Hf2RhTi3 in R-3m, neutral titanium antisite on the hafnium site, 24-atom supercell, referenced to the pure elements by DFT-r2SCAN (remark: doubtful: it includes the strain energy of another functional's geometry) -> formation enthalpy 0.28 eV
CHfN3Ti3 in Pm-3m, neutral nitrogen antisite on the carbon site, 32-atom supercell, referenced to the pure elements by DFT-r2SCAN -> formation enthalpy -1.54 eV
Ba8Pd3Pt2 in C2/m, neutral platinum antisite on the palladium site (site 2 of 2), 26-atom supercell, referenced to the pure elements by DFT-PBEsol -> formation enthalpy -0.56 eV
AlCuScZn in F-43m, neutral scandium antisite on the copper site, 32-atom supercell, referenced to the pure elements by DFT-HSE06 (remark: doubtful: it includes the strain energy of another functional's geometry) -> formation enthalpy 2.17 eV